r2SCAN run on ZrNiSiP in #129 finished: magnitude of the Ni quadrupole coupling constant = 11.5 MHz, highest nuclear quadrupole resonance frequency of nickel = 5.76 MHz, EFG Vzz (Si) = -4.94 ×10²¹ V/m², asymmetry parameter of the electric field gradient at Si = 0.00, EFG Vzz (P) = 1.61 ×10²¹ V/m², asymmetry parameter of the electric field gradient at P = 0.00